DFT results

[r²SCAN+rVV10 shifted to the HSE06 gap] TiCl4·5H2O (C2/c): refractive index along the b axis at 589 nm = 1.77, index of refraction at 589 nm for light polarized 51° from the c-axis = 1.80, RI at 589 nm (vibration direction 35° from a) = 1.88
[DFT-r2SCAN] ZnRhF7 (Imma): largest magnetic moment from the spin density integrated over an atomic sphere = 0.96 μ_B, energy change from the most favourable altermagnetic order to the most favourable competing order = -0.4 meV per magnetic atom
[DFT-r2SCAN] LaRhPd (Imma): NN Pd–Pd separation = 2.71 angstrom, distance between the nearest rhodium and palladium atoms = 2.73 angstrom, distance between the nearest lanthanum and rhodium atoms = 3.19 angstrom
[r²SCAN + SOC] SnGeSe4 (P-42c): valence-band spin splitting = 15 meV, VB spin-splitting coefficient α = 0.32 eV Å, spin-orbit-induced spin splitting in the conduction band = 0.00 meV
[DFT-r2SCAN] NbFeSn (F-43m): reflectivity at 450 nm = 50 %, reflectivity at 550 nm = 48 %, reflectivity at 633 nm = 49 %, reflectivity at 650 nm = 50 %
[DFT-r2SCAN] MoNiRu (P21/m): E_f = -0.02 eV/atom
[DFT-r2SCAN] UGe2 (Cmmm): electron occupation of the 6d subshell per uranium atom = 2.9, U 6d-band center vs. E_F (occupied states) = -3.13 eV, electron occupation of the 5f subshell per uranium atom = 2.9, U 5f-band center vs. E_F (occupied states) = -0.73 eV, electron occupation of the 4s subshell per germanium atom = 1.3, Ge 4s-band center vs. E_F (occupied states) = -8.14 eV
[DFT-r2SCAN] La2Pd2Ga3 (C2/m): absorptive part of the interband relative permittivity at 3 eV = 10, absorptive part of the interband relative permittivity at 5 eV = 8.0
[r²SCAN shifted to the HSE06 gap + SOC] SrGaPaO5 (C2/c): RI at 589 nm (vibration direction 27° from a) = 1.84, refractive index along the b axis at 589 nm = 1.87, index of refraction at 589 nm for light polarized 49° from the c-axis = 1.87
[DFT-r2SCAN] Sr2Mg (P4/mmm): absorptive part of the interband relative permittivity at 0.5 eV = 58, absorptive part of the interband relative permittivity at 0.75 eV = 24, absorptive part of the interband relative permittivity at 1 eV = 21, absorptive part of the interband relative permittivity at 1.25 eV = 14, absorptive part of the interband relative permittivity at 1.5 eV = 10, absorptive part of the interband relative permittivity at 2 eV = 4.2
[DFT-r2SCAN] K4TlY3O8 (R-3m): hull distance = 16 meV/atom, cohesive energy E_c = 5.08 eV/atom, mass density = 4.91 g/cm³, formation energy with SOC = -2.535 eV/atom
[r²SCAN+U+rVV10] MnGa2Br2Cl6 (C2/m): abs(C_Q) for Ga = 20.3 MHz, frequency of the uppermost Ga NQR line = 10.4 MHz, electric field gradient (EFG) V_zz at bromine nuclei = 46.9 ×10²¹ V/m², EFG asymmetry parameter η at the Br site = 0.06, abs(C_Q) for Br = 350 MHz, frequency of the uppermost Br NQR line = 175 MHz
[r²SCAN+rVV10] TlYS2 (R-3m): electron occupation of the 6s subshell per thallium atom = 1.9, thallium 6s band centre (filled states only, valence band top at zero) = -4.59 eV, electron occupation of the 6p subshell per thallium atom = 0.9, electron occupation of the 4d subshell per yttrium atom = 1.7, electron occupation of the 3p subshell per sulfur atom = 4.7, sulfur 3p band centre (filled states only, valence band top at zero) = -2.59 eV
[DFT-r2SCAN] Ni2Al5 (C2/c): plasma energy = 4.36 eV, v_F,rms = 6.24 ×10⁵ m/s, ρ_0 × λ = 17.3 ×10⁻¹⁶ Ω m², ħω_p,min = 3.69 eV, plasma frequency along the direction where it is highest = 5.01 eV, figure of merit ρλ along the optimal transport axis = 14.1 ×10⁻¹⁶ Ω m²
[r²SCAN+rVV10] FeZrTe2 (Pmna): calculated band gap with SOC = 0.00 eV
[r²SCAN+rVV10] NaBrF6 (C2/m): m* of holes at 18° from the normal to (001) = 3.4 m_e, m_h* along b = 5.9 m_e, hole effective mass m_h* at 18° from [100] = 31 m_e